{"compound": "Fe₄LaLu", "space_group": "F-43m, #216", "method": "PBE", "electronic DOS in a window of about ±0.2 eV centered on the Fermi energy [states/eV per atom]": 0.874, "spin polarization near the Fermi level [%]": -63.05, "largest on-site spin moment [Bohr magnetons]": 2.227}
{"compound": "InHgCs₂Br₆", "space_group": "P4/mmm, #123", "method": "WC", "remark": "doubtful", "electronic DOS in a window of about ±0.2 eV centered on the Fermi energy [states/eV per atom]": 0.107}
{"compound": "ordered Ta₀.₅Nb₀.₅C", "space_group": "R-3m, #166", "system": "+3.6% biaxial strain in the (0001) plane, other dimensions held", "method": "LDA", "electronic DOS in a window of about ±0.2 eV centered on the Fermi energy [states/eV per atom]": 0.381, "average Fermi velocity [10⁵ m/s]": 6.746}
{"compound": "HgCu₂SiO₄", "space_group": "P-3m1, #164", "method": "r2SCAN", "electronic DOS in a window of about ±0.2 eV centered on the Fermi energy [states/eV per atom]": 0.322, "spin polarization near the Fermi level [%]": -68.84, "largest on-site spin moment [Bohr magnetons]": 0.170}
{"compound": "ZnAg₆Si", "space_group": "Pmm2, #25", "system": "+2.25% biaxial strain in the (001) plane, other dimensions held", "method": "PBE", "electronic DOS in a window of about ±0.2 eV centered on the Fermi energy [states/eV per atom]": 0.260, "ΔE vs. the undeformed cell [meV atom⁻¹]": 10.45, "mean in-plane stress (negative in compression) [GPa]": 4.027}
{"compound": "TaMnSe₂Te₂", "space_group": "P-6m2, #187", "method": "r2SCAN", "remark": "not the ground state", "electronic DOS in a window of about ±0.2 eV centered on the Fermi energy [states/eV per atom]": 0.426, "spin polarization near the Fermi level [%]": -0.94, "largest on-site spin moment [Bohr magnetons]": 3.433}
{"compound": "CuGaSeTe", "space_group": "I4mm", "method": "LDA", "electronic DOS in a window of about ±0.2 eV centered on the Fermi energy [states/eV per atom]": 0.423, "average Fermi velocity [10⁵ m/s]": 7.047}
{"compound": "AuCa₂SbS₄", "space_group": "Pmmm, #47", "system": "at 1.5 GPa", "method": "PBE", "electronic DOS in a window of about ±0.2 eV centered on the Fermi energy [states/eV per atom]": 0.115}
{"compound": "BaCaNb2O6", "space_group": "P4/mmm", "system": "-1.5% biaxial strain in the (001) plane", "method": "PBEsol", "remark": "doubtful", "electronic DOS in a window of about ±0.2 eV centered on the Fermi energy [states/eV per atom]": 0.242}
{"compound": "Ti2CoCu", "space_group": "P4/mmm", "system": "+4.5% shear strain between [100] and [001]", "method": "BLYP", "electronic DOS in a window of about ±0.2 eV centered on the Fermi energy [states/eV per atom]": 1.293, "spin polarization near the Fermi level [%]": -1.51}
{"compound": "MgSnTe₂", "space_group": "R-3m, #166", "method": "rSCAN", "remark": "doubtful", "electronic DOS in a window of about ±0.2 eV centered on the Fermi energy [states/eV per atom]": 0.033}
{"compound": "Rh", "space_group": "P63/mmc", "method": "AM05", "electronic DOS in a window of about ±0.2 eV centered on the Fermi energy [states/eV per atom]": 1.457}